BaSrCd2O2S2 (P3m1) by r²SCAN → principal component of the electric field gradient at the barium site 12.2 ×10²¹ V/m², quadrupole asymmetry parameter for barium 0.00, size of the Ba NMR quadrupolar coupling C_Q 69.5 MHz, highest zero-field quadrupole resonance frequency of the Ba nuclei 34.8 MHz, principal component of the electric field gradient at the strontium site 10.8 ×10²¹ V/m², quadrupole asymmetry parameter for strontium 0.00
CaTcO4Br (C2/m) by r²SCAN → principal component of the electric field gradient at the calcium site -0.49 ×10²¹ V/m², quadrupole asymmetry parameter for calcium 0.67, size of the Ca NMR quadrupolar coupling C_Q 0.481 MHz, highest zero-field quadrupole resonance frequency of the Ca nuclei 0.098 MHz, principal component of the electric field gradient at the technetium site -0.57 ×10²¹ V/m², quadrupole asymmetry parameter for technetium 0.81
Zr2Mn3Si (P6_3/mmc) by r²SCAN → principal component of the electric field gradient at the zirconium site -4.01 ×10²¹ V/m², quadrupole asymmetry parameter for zirconium 0.35, size of the Zr NMR quadrupolar coupling C_Q 17.1 MHz, highest zero-field quadrupole resonance frequency of the Zr nuclei 5.00 MHz, principal component of the electric field gradient at the manganese site -3.03 ×10²¹ V/m², quadrupole asymmetry parameter for manganese 0.21
C11H14N2O2 (C2/c) by r²SCAN+rVV10 → principal component of the electric field gradient at the oxygen site -18.5 ×10²¹ V/m², quadrupole asymmetry parameter for oxygen 0.37, size of the O NMR quadrupolar coupling C_Q 11.4 MHz, highest zero-field quadrupole resonance frequency of the O nuclei 3.34 MHz, principal component of the electric field gradient at the nitrogen site -7.69 ×10²¹ V/m², quadrupole asymmetry parameter for nitrogen 0.05